Simulation summary

compound	case	theory	remark	Si 2p CLS vs. the same atom with the defect absent [eV]
SiO₂/Si(001) interface	Si atom (bonded to 1 N at 1.72 Å and 3 Si at 2.34 to 2.42 Å; bonded to the added N; 0.7 Å into the Si from the interface) at a Si dangling bond (backed by three Si, a model of the Pb1 centre) with added NH2 (charge 0; 0.6 Å into the amorphous SiO2 from the interface) in a stack	r2SCAN ΔSCF on HSE06 geometries	atoms' shifts narrowly missed their lab check; one small model of the interface; the frozen core made Si's shifts 12% too large in test molecules	0.24